{"formula": "Mg2Cu3Zn", "sg": "P63/mmc, no. 194", "xc": "r2SCAN meta-GGA", "incompressibility [GPa]": 98}
{"formula": "Cu3TiTa3O11", "sg": "C2221, no. 20", "xc": "r2SCAN meta-GGA", "incompressibility [GPa]": 216}